Computed values

formula; space group; functional; excess enthalpy over a mechanical mixture of C2/m SnO2 and C2/m ZrO2 [meV/atom]
monoclinic zirconium tin oxide (ZrSnO4); No. 12; optPBE-vdW; -16.33